Compound	System	Theory	Remark	Mean bond length from Sn to the ligand's ring N [Å]	Mean bond length from Sn to water [Å]	Number of hydrogen bonds donated to the outer waters	Number of hydrogen bonds accepted from the outer waters
[Sn(C3H4N2)2(H2O)3]2+ in water	roughly square pyramidal, singlet, ligand bound by 2 ring N, protonated at ring N ×2; ligand, in any protonation state: pyrazole	B3LYP-D4/C-PCM with 12 explicit outer waters	a structure keeps a stray imaginary mode	2.369	2.593	7	1